Calculated properties

HISS predicts that interstitial O near the interface of SiO₂ on the polar faces of GaN (0.2 Å into the GaN from interface 1, the Ga face, (0001), of GaN against SiO2, bonded to 4 Ga at charge +2, bonded to 3 Ga at charge -2) (remark: one site in one model; includes a wider rearrangement of the stack; the defect moves or rebonds away from this site; not converged with the cell's size; its depth differs with its charge; the same calculation in HSE06 missed its lab check) has a defect effective U parameter centered on charge state 0 of 1.01 eV.
r2SCAN+rVV10 gives a W vacancy near the interface of amorphous HfO₂ on monolayer WSe₂ (3.2 Å into the monolayer WSe2 from interface 1, at a site bonded to 6 Se) (remark: one site in one model; the carrier is trapped on other atoms nearby; not converged with the cell's size; a broken-symmetry spin state; the same calculation in HSE06 missed its lab check) a defect effective U parameter centered on charge state -3 of -0.28 eV.
r²SCAN gives N interstitial defect near the interface between SiO₂ and the underlying Si₃N₄ (1.1 Å into the amorphous SiO2 from interface 2, bonded to 1 N + 1 Si at charge +1, bonded to 3 Si at charge -3) (remark: one site in one model; includes a wider rearrangement of the stack; the defect moves or rebonds away from this site; not converged with the cell's size; the same calculation in HSE06 missed its lab check) a defect effective U parameter centered on charge state -1 of 2.93 eV.
HSE06 gives a Ga vacancy near the Al₂O₃/In₀.₅Ga₀.₅As(110) interface (9.1 Å into the In0.5Ga0.5As from interface 2, the lower (110) face of In0.5Ga0.5As against Al2O3, at a site bonded to 4 As) (remark: one site in one model; the defect moves or rebonds away from this site; this method missed its lab check) a defect effective U parameter centered on charge state +2 of -0.58 eV, a defect effective U parameter centered on charge state +1 of 1.30 eV, a defect effective U parameter centered on charge state 0 of -0.24 eV and a defect effective U parameter centered on charge state -1 of -0.34 eV.